First-principles data

Nb5MoC3P3 [P3m1] was studied in r2SCAN, where its volume equals 13.4 Å³ per atom.
Within PET-OMat-S+D3(BJ) (machine-learned potential), V2Sn2S7Se [P3m1] (remark: without LO-TO splitting) is found to have a highest zone-center phonon frequency of 387 cm⁻¹.